Task: estimate the r²SCAN result for silicon carbide (SiC) [F-43m] (strained along the (111) plane normal, no lateral cell relaxation).
Answer: lowest phonon frequency (over a small supercell's wavevectors without the translations, negative if imaginary, at 12% tensile strain) 8.31 THz